compound; symmetry; method; result
hexagonal Co4Ni3Cu; P-6m2; r2SCAN; "largest atom-resolved magnetic moment 2.01 μ_B; μ_0M_s 1.29 T; abs(P(EF)) 66 %; energy gain of the FM state over the most stable alternative spin configuration 101 meV per magnetic atom"
NaBa2CoN2; P42/mnm; r2SCAN; "largest atom-resolved magnetic moment 1.61 μ_B; μ_0M_s 0.18 T; energy gain of the FM state over the most stable alternative spin configuration 2 meV per magnetic atom"